When S1 Se2 Te2 Zn5 (Cm, monoclinic) is calculated with DFT-r2SCAN, the formation energy is -0.73 eV/atom.
When the Nb-V-Pd compound NbV7Pd (Imm2, orthorhombic) is calculated with MACE-MPA-0 (machine-learned potential), the transverse speed of sound in a polycrystal is 2.587 km/s and the elastic Debye temperature is 359.9 K.
We ran SCAN on a sheet of WReSe3S (remark: doubtful) and found that its work function is 4.13 eV.
We ran HISS on a (001)-oriented surface of strontium iron oxide Sr2FeO3 (Immm, orthorhombic) (12.4 Å slab) (remark: doubtful: it includes the strain energy of another functional's geometry) and found that its surface energy is 0.73 J/m2.
We ran DFT-PBEsol on the palladium gallium oxide PdGaO2 (R-3m, rhombohedral) and found that its lowest optical phonon at the zone centre (negative if imaginary) is 137.6 cm⁻¹.
When the Rh-Co-Zn-Sn compound RhCoZnSn (F-43m, cubic) is calculated with SevenNet-0 (machine-learned potential), the formation energy is -0.25 eV/atom.
We ran MS1 on the neutral point defect Ba_i in At1 Ba1 H1 (P4/nmm, tetragonal) (periodic cell with 24 atoms) and found that its theoretical widest gap near the Fermi level is 2.534 eV and its theoretical gap between filled and empty levels is 0.000 eV.
We ran DFT-PBEsol on the point defect Cu_Ag in Y-Pt-Ag compound YPtAg2 (I4/mmm, tetragonal) (on 1 of 18 sublattice sites) and found that its density of states within about 0.4 eV of the Fermi level is 0.297 states/eV per atom.
When a (101)-oriented surface of calcium tantalum germanide CaTaGe (P4/nmm, tetragonal) (10.8 Å slab) is calculated with DFT-r2SCAN, the density of states within about 0.2 eV of the Fermi level is 0.546 states/eV per atom.
When a (10-10)-oriented surface of Pb5 S4 Se2 Sn1 (P-3m1, trigonal) (3.6 Å slab) is calculated with SOGGA, the electron affinity is 3.78 eV.
We ran DFT-PBEsol on Sb3As (R-3m) and found that its volume is 27.9 Å³/atom.
When the point defect N_O (next to 2 Sc and 1 Ta) in scandium tantalum niobium oxide Sc2TaNbO8 (Immm, orthorhombic) (with 12.5% nitrogen) is calculated with DFT-PBEsol, the net spin moment of the cell is 1 μB and the largest spin moment on one atom is 0.500 μB.